{"compound": "YScS₃", "space_group": "Pnma", "system": "Mg_Sc", "method": "the study of a defect (r²SCAN, against HSE06's band edges, with one trapped carrier's self-interaction removed)", "defect's formation energy in mid-gap, under the growth that favours it [eV]": -0.12}
{"compound": "Lu3Al5O12", "space_group": "Ia-3d", "system": "interstitial Li", "method": "the study of a defect (r²SCAN, against HSE06's band edges, with one trapped carrier's self-interaction removed)", "defect's formation energy in mid-gap, under the growth that favours it [eV]": 1.02, "mid-gap cost of interstitial Li from its element [eV]": 0.35}
{"compound": "stishovite (SiO2)", "space_group": "P42/mnm", "system": "interstitial Na", "method": "the study of a defect (r²SCAN, against HSE06's band edges, with one trapped carrier's self-interaction removed)", "defect's formation energy in mid-gap, under the growth that favours it [eV]": 7.29, "mid-gap cost of interstitial Na from its element [eV]": 5.69}
{"compound": "w-InN", "system": "Hᵢ", "method": "the study of a defect (r²SCAN, against HSE06's band edges)", "defect's formation energy in mid-gap, under the growth that favours it [eV]": 0.22}
{"compound": "In₄Sn₃O₁₂", "space_group": "P1̄", "system": "Cuᵢ", "method": "the study of a defect (r²SCAN, against HSE06's band edges)", "defect's formation energy in mid-gap, under the growth that favours it [eV]": -0.14, "mid-gap cost of interstitial Cu from its element [eV]": -0.14}
{"compound": "K₃HgInTeS₃", "space_group": "P2₁/c", "system": "V_Te", "method": "the study of a defect (r²SCAN, against HSE06's band edges)", "defect's formation energy in mid-gap, under the growth that favours it [eV]": 0.72}
{"compound": "GaTeI", "space_group": "P21/c", "system": "Sb on Te's site", "method": "the study of a defect (r²SCAN+rVV10, against HSE06's band edges, with one trapped carrier's self-interaction removed)", "defect's formation energy in mid-gap, under the growth that favours it [eV]": 0.55}
{"compound": "ordered In₀.₅Al₀.₅N", "space_group": "Cm", "system": "Zr_Al", "method": "the study of a defect (r²SCAN+rVV10, against HSE06's band edges)", "defect's formation energy in mid-gap, under the growth that favours it [eV]": -0.68}
{"compound": "YCu₂ScTe₂Se₂", "space_group": "R3m", "system": "Hᵢ", "method": "the study of a defect (r²SCAN, against HSE06's band edges)", "defect's formation energy in mid-gap, under the growth that favours it [eV]": 1.25}
{"compound": "Ba₃Co(CN)₃", "space_group": "P6₃/m", "system": "Hᵢ", "method": "the study of a defect (r²SCAN, against HSE06's band edges)", "defect's formation energy in mid-gap, under the growth that favours it [eV]": 0.51}
{"compound": "AlAsS", "space_group": "Pbam", "system": "P_S", "method": "the study of a defect (r²SCAN+rVV10, against HSE06's band edges)", "defect's formation energy in mid-gap, under the growth that favours it [eV]": 0.36}
{"compound": "Ge₃I₄Br₂", "space_group": "C2/m", "system": "Te_I", "method": "the study of a defect (r²SCAN+rVV10, against HSE06's band edges, with one trapped carrier's self-interaction removed)", "defect's formation energy in mid-gap, under the growth that favours it [eV]": -0.14}
{"compound": "Sc3TiRh4SbTe3", "space_group": "P-43m", "system": "interstitial H", "method": "the study of a defect (r²SCAN+rVV10, against HSE06's band edges)", "defect's formation energy in mid-gap, under the growth that favours it [eV]": 1.85}
{"compound": "Ga3Al4SbAs6", "space_group": "R3", "system": "interstitial H", "method": "the study of a defect (r²SCAN, against HSE06's band edges)", "defect's formation energy in mid-gap, under the growth that favours it [eV]": 1.70}
{"compound": "ordered inverse spinel MgGa₂O₄", "space_group": "P4₁22", "system": "N_O", "method": "the study of a defect (r²SCAN, against HSE06's band edges)", "defect's formation energy in mid-gap, under the growth that favours it [eV]": 2.54}
{"compound": "Cs₂Zn₂BeTe₄", "space_group": "Ibam", "system": "Cu_Zn", "method": "the study of a defect (r²SCAN, against HSE06's band edges, with one trapped carrier's self-interaction removed)", "defect's formation energy in mid-gap, under the growth that favours it [eV]": -0.02}
{"compound": "ordered Ga₀.₅Al₀.₅Te", "space_group": "R3m", "system": "Hᵢ", "method": "the study of a defect (r²SCAN+rVV10, against HSE06's band edges)", "defect's formation energy in mid-gap, under the growth that favours it [eV]": 0.87}
{"compound": "Cu₂AlBTe₄", "space_group": "I4̄", "system": "Hᵢ", "method": "the study of a defect (r²SCAN, against HSE06's band edges)", "defect's formation energy in mid-gap, under the growth that favours it [eV]": 0.85}
{"compound": "Al₅As₃S₃", "space_group": "I2₁2₁2₁", "system": "Ge_As", "method": "the study of a defect (r²SCAN+rVV10, against HSE06's band edges, with one trapped carrier's self-interaction removed)", "defect's formation energy in mid-gap, under the growth that favours it [eV]": 0.90}
{"compound": "Al₇As₄PS₃", "space_group": "Pmc2₁", "system": "Ge_As", "method": "the study of a defect (r²SCAN+rVV10, against HSE06's band edges, with one trapped carrier's self-interaction removed)", "defect's formation energy in mid-gap, under the growth that favours it [eV]": 0.75}
{"compound": "BeSi₃As₂", "space_group": "I4̄m2", "system": "Hᵢ", "method": "the study of a defect (r²SCAN, against HSE06's band edges)", "defect's formation energy in mid-gap, under the growth that favours it [eV]": 1.88}
{"compound": "B3 BeTe", "system": "Hᵢ", "method": "the study of a defect (r²SCAN+rVV10, against HSE06's band edges)", "defect's formation energy in mid-gap, under the growth that favours it [eV]": 1.94}
{"compound": "ordered Mg₀.₇₅Cd₀.₂₅Te", "space_group": "P4̄3m", "system": "Sb_Te", "method": "the study of a defect (r²SCAN+rVV10, against HSE06's band edges)", "defect's formation energy in mid-gap, under the growth that favours it [eV]": 1.12}
{"compound": "Sr₂SnO₄", "space_group": "Cmce", "system": "Mn_Sn", "method": "the study of a defect (r²SCAN, against HSE06's band edges)", "defect's formation energy in mid-gap, under the growth that favours it [eV]": 0.21}
{"compound": "As₂P₂S₇", "space_group": "P2₁/c", "system": "Ge_As", "method": "the study of a defect (r²SCAN+rVV10, against HSE06's band edges)", "defect's formation energy in mid-gap, under the growth that favours it [eV]": 0.72}
{"compound": "Mg4TeSe3", "space_group": "R-3m", "system": "interstitial H", "method": "the study of a defect (r²SCAN+rVV10, against HSE06's band edges)", "defect's formation energy in mid-gap, under the growth that favours it [eV]": 1.92}
{"compound": "MoAs₂Te₂", "space_group": "P3m1", "system": "Hᵢ", "method": "the study of a defect (r²SCAN+rVV10, against HSE06's band edges)", "defect's formation energy in mid-gap, under the growth that favours it [eV]": 1.31}
{"compound": "2H-SiC", "space_group": "P63mc", "system": "C vacancy", "method": "the study of a defect (r²SCAN, against HSE06's band edges)", "defect's formation energy in mid-gap, under the growth that favours it [eV]": 4.16}
{"compound": "RbTl₂I₃", "space_group": "P3̄m1", "system": "Te_I", "method": "the study of a defect (r²SCAN, against HSE06's band edges)", "defect's formation energy in mid-gap, under the growth that favours it [eV]": 0.45}
{"compound": "Cu₄TiS₄", "space_group": "I4̄2m", "system": "P_S", "method": "the study of a defect (r²SCAN, against HSE06's band edges)", "defect's formation energy in mid-gap, under the growth that favours it [eV]": 0.87}
{"compound": "Cs₆K₂Au₅Br₃", "space_group": "P4/mmm", "system": "Ca_K", "method": "the study of a defect (r²SCAN+rVV10, against HSE06's band edges)", "defect's formation energy in mid-gap, under the growth that favours it [eV]": 0.07}
{"compound": "ilmenite-type MgGeO₃", "space_group": "R3̄", "system": "Hᵢ", "method": "the study of a defect (r²SCAN, against HSE06's band edges, with one trapped carrier's self-interaction removed)", "defect's formation energy in mid-gap, under the growth that favours it [eV]": 0.95}